Compound  System  Functional  Remark  Change in work function on coating [eV]
adsorbate-free Cu(100) surface  ordered monolayer of the alkyne C6H10 (R-C≡CH → RCC* + ½ H2, R = butyl), 4.51 molecules per square nanometre, with 2 in the computational cell  rev-vdW-DF2  this kind of calculation missed its lab check; such changes were mostly too negative  -1.73